Calculated properties

Ba$_{2}$Pd$_{6}$AsP (R$\bar{3}$m) | r²SCAN | stiffness matrix element C$_{11}$: 137 GPa | stiffness matrix element C$_{12}$: 72.9 GPa | stiffness matrix element C$_{13}$: 80.8 GPa | stiffness matrix element C$_{33}$: 124 GPa | stiffness matrix element C$_{44}$: 31.9 GPa | stiffness matrix element C$_{14}$: -12.3 GPa
Ti$_{2}$Rh$_{3}$ (I4/mmm) | r²SCAN | stiffness matrix element C$_{11}$: 255 GPa | stiffness matrix element C$_{12}$: 222 GPa | stiffness matrix element C$_{13}$: 158 GPa | stiffness matrix element C$_{33}$: 267 GPa | stiffness matrix element C$_{44}$: 59.2 GPa | stiffness matrix element C$_{66}$: 92.6 GPa
Hf$_{6}$RhBi$_{2}$ (P$\bar{6}$2m) | r²SCAN | stiffness matrix element C$_{11}$: 204 GPa | stiffness matrix element C$_{12}$: 100 GPa | stiffness matrix element C$_{13}$: 81.2 GPa | stiffness matrix element C$_{33}$: 189 GPa | stiffness matrix element C$_{44}$: 79.8 GPa
RhPd$_{2}$Sb$_{4}$ (C2/m) | r²SCAN | stiffness matrix element C$_{44}$: 47.8 GPa | stiffness matrix element C$_{55}$: 49.6 GPa | stiffness matrix element C$_{66}$: 45.5 GPa | stiffness matrix element C$_{15}$: -20.8 GPa | stiffness matrix element C$_{25}$: 9.8 GPa | stiffness matrix element C$_{35}$: 8.3 GPa
Pd$_{3}$Ag$_{2}$Sn (Cmmm) | r²SCAN | stiffness matrix element C$_{11}$: 181 GPa | stiffness matrix element C$_{12}$: 94.6 GPa | stiffness matrix element C$_{13}$: 118 GPa | stiffness matrix element C$_{22}$: 178 GPa | stiffness matrix element C$_{23}$: 133 GPa | stiffness matrix element C$_{33}$: 176 GPa
HoPt (Pnma) | r²SCAN | stiffness matrix element C$_{44}$: 48.9 GPa | stiffness matrix element C$_{55}$: 35.6 GPa | stiffness matrix element C$_{66}$: 49.7 GPa
VSb (Pnma) | r²SCAN | stiffness matrix element C$_{11}$: 143 GPa | stiffness matrix element C$_{12}$: 62.8 GPa | stiffness matrix element C$_{13}$: 66.5 GPa | stiffness matrix element C$_{22}$: 106 GPa | stiffness matrix element C$_{23}$: 46.3 GPa | stiffness matrix element C$_{33}$: 139 GPa
Er2Si2O7 (P21/c) | r²SCAN | stiffness matrix element C$_{11}$: 206 GPa | stiffness matrix element C$_{12}$: 121 GPa | stiffness matrix element C$_{13}$: 111 GPa | stiffness matrix element C$_{22}$: 282 GPa | stiffness matrix element C$_{23}$: 97.4 GPa | stiffness matrix element C$_{33}$: 232 GPa
HfMnRuRh (F$\bar{4}$3m) | r²SCAN | stiffness matrix element C$_{11}$: 295 GPa | stiffness matrix element C$_{12}$: 138 GPa | stiffness matrix element C$_{44}$: 94.6 GPa
BaPF (Cmcm) | r²SCAN | stiffness matrix element C$_{11}$: 88.0 GPa | stiffness matrix element C$_{12}$: 47.2 GPa | stiffness matrix element C$_{13}$: 29.2 GPa | stiffness matrix element C$_{22}$: 80.4 GPa | stiffness matrix element C$_{23}$: 23.0 GPa | stiffness matrix element C$_{33}$: 86.3 GPa
Ba$_{5}$In$_{2}$Bi$_{5}$ (C2/m) | r²SCAN+rVV10 | stiffness matrix element C$_{46}$: 3.2 GPa
YPd$_{5}$As (P4/mmm) | r²SCAN | stiffness matrix element C$_{11}$: 200 GPa | stiffness matrix element C$_{12}$: 130 GPa | stiffness matrix element C$_{13}$: 108 GPa | stiffness matrix element C$_{33}$: 217 GPa | stiffness matrix element C$_{44}$: 48.9 GPa | stiffness matrix element C$_{66}$: 61.5 GPa
Au$_{3}$ScO$_{6}$ (P$\bar{1}$) | r²SCAN | stiffness matrix element C$_{24}$: -17.1 GPa | stiffness matrix element C$_{25}$: 9.9 GPa | stiffness matrix element C$_{26}$: -70.8 GPa | stiffness matrix element C$_{34}$: -11.0 GPa | stiffness matrix element C$_{35}$: 6.0 GPa | stiffness matrix element C$_{36}$: -30.2 GPa
Ti2Pd4Zn3 (C2/m) | r²SCAN | stiffness matrix element C$_{44}$: 82.1 GPa | stiffness matrix element C$_{55}$: 49.5 GPa | stiffness matrix element C$_{66}$: 75.8 GPa | stiffness matrix element C$_{15}$: 20.3 GPa | stiffness matrix element C$_{25}$: -5.0 GPa | stiffness matrix element C$_{35}$: -20.4 GPa
NbRu$_{6}$Al$_{5}$ (Immm) | r²SCAN | stiffness matrix element C$_{44}$: 123 GPa | stiffness matrix element C$_{55}$: 109 GPa | stiffness matrix element C$_{66}$: 120 GPa
BiAlTeO$_{6}$ (P$\bar{3}$1c) | r²SCAN | stiffness matrix element C$_{11}$: 301 GPa | stiffness matrix element C$_{12}$: 122 GPa | stiffness matrix element C$_{13}$: 97.7 GPa | stiffness matrix element C$_{33}$: 200 GPa | stiffness matrix element C$_{44}$: 79.8 GPa | stiffness matrix element C$_{15}$: 28.9 GPa